{"formula": "bare Ru(0001)", "case": "reaction MoO2Cl2 → MoOCl2* + O* at a full inhibitor layer of butanethiol (bound by BuSH → C4H9S* + ½ H2; 5.7 per nm²), less one molecule per cell,, 1.57 nm² cell", "xc": "r2SCAN+rVV10", "remark": "the inhibitors move aside, over an unknown barrier", "QTAIM charge of the reacting Ru atom at the transition state [e]": 0.24, "QTAIM charge of the reacting Mo atom at the transition state [e]": 1.81, "QTAIM charge of the reacting O atom at the transition state [e]": -1.02}